Computed values

crystal	space group	case	method	remark	calculated electronic band gap [eV]
(101)-oriented Ru4MoHf5 surface	P4/mmm, #123	6.3 Å thin film	vdW-DF-C09	-	0.00
(100)-oriented CdBeSe2 surface	Pmn2_1, #31	7.8 Å thin film	HSE06	-	3.12
Ca2NiWO6	P21/c	(010) surface, 11.0 Å film	HSE06	-	3.32
(100)-oriented PdTi5 surface	Cmmm, #65	4.4 Å thin film	r2SCAN	-	0.00
(100)-oriented NbZrHf2N4 surface	I-4m2, #119	9.0 Å thin film	HSEsol	-	0.00
Cu2MgSe2	-	(11-20) slab, approximately 8 Å thick, indexed in the ordered unit cell, with S on the outermost Se sites	HSE06	-	1.96
LaScAl2	P4/mmm	(110) surface, 12.5 Å film	PBEsol	-	0.00
BaZnTiSe4	P4/nbm	(100) surface, 16.3 Å film	HSE06	-	2.65
Pt7Mg3	-	(100) slab, ~14 Å thick ({110} of the parent cubic lattice), outermost Mg replaced by In	r2SCAN	-	0.00
Nb2Sr2BaO8	R3m, #160	-	LDA	-	4.15
Al3Pd	Pnma, #62	-	LDA	-	0.00
RhSr2BaO5	Immm, #71	-	PBEsol+DMFT	-	0.00
Mg2HfPt3	P-3m1	(10-10) surface, 3.9 Å film	rev-vdW-DF2	-	0.00
Pb2Li2GdCa	C2/m, #12	-	HSE12s	-	0.00
(100)-oriented Ga2IrLa5 surface	Pbam, #55	19.8 Å thin film	r2SCAN	-	0.00
MoCoCa2O6	I4/m, #87	-	MS-PBEl	-	0.00
Sr3Al2Ge2	Immm	-	HISS	-	0.00
(110)-oriented Bi2MgSr2 surface	Cmc2_1, #36	18.8 Å thin film	HSE06	-	0.82
Bi2ScSbSe6	Cm, #8	two-dimensional (2D) nanosheet, thickness of 2 layers	r2SCAN	-	0.69
(010)-oriented AlGaS3 surface	Pnma, #62	5.3 Å thin film	HSE06	-	3.31
Sr2HfBiO6	P21/c	(010) surface, 8.9 Å film	r2SCAN+rVV10	doubtful: a missing or small moment may come from starting with too little spin, or none	0.00
InPt2Mg	-	(100) slab, film thickness ca. 8 Å, Miller indices {110} in the underlying tetragonal lattice, Al substitution at the outermost In positions	PBEsol	-	0.00
Co5InRhNi	Pm	-	HSE12s	-	0.00
(010)-oriented Y3LaS6 surface	P2_1/m, #11	4.0 Å thin film	HSE06	-	3.68
HgSbTeI	Cm	(010) surface, 10.6 Å film	LDA	-	0.80
BaAu2SnSe4	I222	-	evGW0@r2SCAN	-	1.92
Pt8Ge	I4/mmm	-	r2SCAN+SOC	-	0.00
(010)-oriented Ni4PtFe2 surface	Cm, #8	6.4 Å thin film	HSE06	-	0.00
Zr3TiVN5	Imm2	(010) surface, 8.9 Å film	HSE06	not the ground state	0.00
(110)-oriented W5As4 surface	I4/m, #87	20.3 Å thin film	r2SCAN+SOC	-	0.00
(100)-oriented ZnLaCa surface	I4mm, #107	3.6 Å thin film	PBEsol	-	0.00
(110)-oriented Zn2Au3Ti surface	P4/mmm, #123	8.6 Å thin film	HSE06	-	0.00